Calculated properties

bare W(110) versus amorphous Si3N4 with 4.3 NH2 and 4.3 NH per nm², initial uptake of HfCl4 after the inhibitor pyrrole (100 Pa; a full layer wherever it stays), precursor at 10 Pa / transition-state theory on rev-vdW-DF2//r2SCAN+rVV10 (no better than guessing on published processes) (remark: this method missed its lab check on sticking probabilities; first steps on ideal surfaces, not a film's selectivity; one patch of a glass that a learned potential made; the slab has a lower form; this approach missed its lab check on selectivity; uptake on Si3N4 is rough; uptake on W(110) may be too low) / log10 of the uptake rate on W(110) over that on Si3N4 (150 °C) -13.7 / log10 of the uptake rate on W(110) over that on Si3N4 (250 °C) -12.1 / log10 of the uptake rate on W(110) over that on Si3N4 (350 °C) -11.0